Simulation summary

compound	system	theory	remark	nuclear quadrupole coupling constant C_Q of ⁷¹Ga [MHz]
a-InGaZnO4 model prepared by cooling at 3 K/ps	Ga atom (bonded to 4 O; 2.50 Å from the defect) at interstitial H (charge -1; as a hydroxyl; nearest metals Ga at 2.4 Å, Ga at 2.5 Å, Zn at 2.5 Å, Ga at 2.6 Å and In at 2.7 Å)	LAK on r2SCAN geometries	such values missed their lab check; a learned potential made the glass; metals trap two of the electrons, and in HSE06 such forms are almost never as stable as charge +1; includes a lasting rearrangement of the glass	-8.2